DFT results

Calculations on TiNbCN (space group R3m, No. 160) (on the lattice of ZrNbCN) with DFT-PBEsol yield an average nearest-neighbor distance ⟨dNN⟩ of 2.232 angstrom and an average distance from the Ti site to its 6 nearest neighbors of 2.244 angstrom.

Calculations on ordered CdS0.5Se0.5 (space group Pmn21, No. 31) (+1.2% shear strain between [100] and [010]) with PBE0 yield a theoretical Eg (direct) of 2.418 eV.

Calculations on K5RbS6 (space group Amm2) with r2SCAN+D4 yield a volume of 30.8 A^3/atom.

Calculations on KNa2BN2 (space group I4/mmm) with PET-OMat-S (machine-learned potential) yield a second-order elastic constant C44 of 1.37 GPa.